Crystal; Space group; System; Functional; Remark; E_surf [J/m2]
sodium tetrathiophosphate; I-43m, no. 217; (001) facet, film 6.9 angstroms in thickness; PET-OMat-S+D3(BJ) (machine-learned potential); -; 0.5
cotunnite-type barium dihydride; -; (100) facet, film 6.6 angstroms in thickness; MACE-MPA-0 (machine-learned potential); -; 0.5
melonite (nickel ditelluride); -; (10-10) facet, film 13.3 angstroms in thickness; DFT (LDA); doubtful: it includes the strain energy of another functional's geometry; 0.8
PtSeTe; P3m1, no. 156; (11-20) facet, film 7.9 angstroms in thickness; DFT-PBEsol; doubtful: it includes the strain energy of another functional's geometry; 1.0
BaCu; P63/mmc, no. 194; (10-10) facet, film 11.6 angstroms in thickness; DFT-PBE; -; 0.6
TaCu; R-3m, no. 166; (10-10) facet, film 6.4 angstroms in thickness; EAM (force field); -; 1.7
Ag3SnP7; P21/m, no. 11; (010) facet, film 5.5 angstroms in thickness; DFT (LDA); doubtful: it includes the strain energy of another functional's geometry; 0.9
BaLu2Zr; P-6m2, no. 187; (11-20) facet, film 5.2 angstroms in thickness; DFT-PBEsol; -; 0.8
W3GeSi5; C2, no. 5; (001) facet, film 6.6 angstroms in thickness; DFT-PBE; doubtful: it includes the strain energy of another functional's geometry; 2.0
Al6SbAs5; P31m, no. 157; (10-10) facet, film 18.3 angstroms in thickness; DFT-PBEsol; -; 0.7
Be3ZnO4; Amm2; (110) surface, 5.1 Å film; DFT-PBE; doubtful: it includes the strain energy of another functional's geometry; 1.5
TiMoN2; P-3m1; (10-10) surface, 4.9 Å film; DFT-r2SCAN; doubtful: it includes the strain energy of another functional's geometry; 2.0
barium tellurite; P21/m, no. 11; (001) facet, film 20.3 angstroms in thickness; DFT (LDA); doubtful: it includes the strain energy of another functional's geometry; 0.3
Li2PdO2; Immm; (010) surface, 7.6 Å film; SevenNet-l3i5 (machine-learned potential); -; 0.6
W6Mo; C2/m, no. 12; (110) facet, film 13.0 angstroms in thickness; PET-OMat-S (machine-learned potential); -; 3.4
ordered Sb2Se1.5Te1.5; C2/m, no. 12; (010) facet, film 8.3 angstroms in thickness; DFT-PBE; -; 0.2
Mn2CoNiP2; P21/m, no. 11; (010) facet, film 3.4 angstroms in thickness; revPBE; doubtful: it includes the strain energy of another functional's geometry; 1.8
ordered Mg0.25Cd0.75S; P21/m, no. 11; (010) facet, film 7.6 angstroms in thickness; DFT-PBEsol; -; 0.7
GeHfO4; P63mc, no. 186; (10-10) facet, film 5.2 angstroms in thickness; revPBE; -; 1.1
NbWMo2; Cmmm, no. 65; (010) facet, film 9.0 angstroms in thickness; DFT-PBE; doubtful: it includes the strain energy of another functional's geometry; 2.8
D022 titanium trialuminide; I4/mmm, no. 139; (100) facet, film 7.6 angstroms in thickness; DFT-PBEsol; -; 2.0
TaNbC2; R-3m; (10-10) surface, 4.6 Å film; DFT-PBE; -; 3.4
InB2P3; Imm2, no. 44; (100) facet, film 6.8 angstroms in thickness; PBEsol+D3(BJ); doubtful: it includes the strain energy of another functional's geometry; 1.3
Ge3C; P3m1; (11-20) surface, 5.4 Å film; DFT-PBEsol; -; 0.7